DFT results

compound, space group, method, volume [Å3/atom]
tetragonal LaRhPdSb2, P4/nmm, DFT-r2SCAN, 22
triclinic BaFeSn2F8, P-1, r2SCAN+U, 16
KCdCo2Br8, P1, r2SCAN+U+rVV10, 30
GdScGe, I4/mmm, DFT-r2SCAN, 24
tetragonal Cu2GaSnTe4, I-42m, r2SCAN+rVV10, 29
hexagonal AgCoS2, P63/mmc, DFT-r2SCAN, 17
Y3PtZn3Si2, P-62m, DFT-r2SCAN, 19
tetragonal Ca2Ir3PtSn4, P-4m2, DFT-r2SCAN, 22
orthorhombic MnAl6, Cmcm, DFT-r2SCAN, 15
monoclinic B4P2Br4, P21/c, r2SCAN+rVV10, 24
hexagonal Sc3Cu3Ge2Si, P-62m, DFT-r2SCAN, 16
rhombohedral RhPt, R-3m, DFT-r2SCAN, 15
C10H18CoN2O8, P21/c, r2SCAN+rVV10, 9
tetragonal Rb2TlV2F7, I4/mmm, r2SCAN+U, 16
monoclinic Hf2Se3, P21/m, DFT-r2SCAN, 23
NiCu6Zn12, R-3, DFT-r2SCAN, 13
monoclinic Ag8Au2Zn, C2/m, DFT-r2SCAN, 17
monoclinic Ag6Zn3Al, P21/m, DFT-r2SCAN, 16
Ca6Co2Sn7, C2/m, DFT-r2SCAN, 27
monoclinic KNp2Br6, C2/m, r2SCAN+rVV10, 37
orthorhombic K5NaO2Br2, Amm2, r2SCAN+rVV10, 26
triclinic RaSb2Cl12, P1, r2SCAN+rVV10, 28
orthorhombic SrAgAl4, Cmcm, DFT-r2SCAN, 21
PbZrCl6, C2/m, r2SCAN+rVV10, 28